Calculated properties

PBEsol gives BaSrSnPbO6 (F-43m, no. 216) (remark: doubtful: the cell and its end members may not have kept one structure) an energy of mixing from Ba2SnPbO6 and Sr2SnPbO6 in the Fm-3m structure of 2.920 meV/atom.
PBE+D3(BJ) gives the aluminum gallium selenide AlGa3Se4 (P3m1, no. 156) a theoretical band gap of 1.2 eV.
PBE gives a neutral F monovacancy (VF) in rutile-type MnF2 (24-atom supercell) a net spin moment of the cell of 1 μB and a largest spin moment on one atom of 4.577 μB.
PBE+D3(BJ) gives 3R-WS2 (R3m) a mean electron mass of 0.53 m_e.
PET-OMAD-S (machine-learned potential) predicts that an In2BAs3(1 0 0) slab (Imm2, no. 44) (9.8 Å thick film) has a surface energy of 0.4 J/m2.
PBE+D3(BJ) predicts that an In2NP(11-20) slab (P3m1, no. 156) (7.8 Å thick film) (remark: doubtful: it includes the strain energy of another functional's geometry) has a surface energy of 0.6 J/m2.
LDA predicts that a (0 1 0) slab of magnesium zinc oxide Mg4ZnO5 (Immm, no. 71) (4.2 Å thick film) (remark: doubtful: it includes the strain energy of another functional's geometry) has a surface energy of 1.3 J/m2.
r2SCAN predicts that an Al2NP(11-20) slab (P3m1, no. 156) (5.2 Å thick film) has an ionization energy of 5.6 eV.
SevenNet-0 (machine-learned potential) gives Li substituting for Cu (site 1 of 3) in AgCu5Sn2 (Amm2) (1 in 20) a substitution energy of -0.7 eV.
LDA gives Y2AsPO8 (I-4m2, no. 119) a mean electron mass of 0.71 m_e.
PBEsol predicts that the (100) surface of YMnSi (P4/nmm) (9.7 Å film) has a mean distance to the nearest neighbour of 2.508 Å, a distance between the film's outermost nuclei of 7.780 Å and a shortest distance between two atoms of 2.308 Å.
PBEsol+D3(BJ) predicts that the (100) surface of GaAl3 (P21/m) (13.3 Å film) (remark: doubtful: it includes the strain energy of another functional's geometry) has a surface energy of 1.2 J/m2.
PBE+D3(BJ) gives a 2D form of Janus PtSSe (P3m1, no. 156) (3 layers thick) a cleavage energy of 0.8 J/m2.
PET-MAD-S 1.6+D3(BJ) (machine-learned potential) gives the (010) surface of Cd5HgS6 (Cm) (18.9 Å film) a surface energy of 0.6 J/m2.
PBE gives Nb substituting for Zr in Pb2ZrTiO6 (P4mm) (1 in 4) (remark: doubtful: it includes the strain energy of another functional's geometry) a substitution energy of 2.3 eV.
PET-OMAD-S (machine-learned potential) gives substitutional P on the Sn site (PSn) (site 1 of 2) in tin germanide SnGe4 (Cm, no. 8) (1/6 substitution) a substitution energy of 0.1 eV.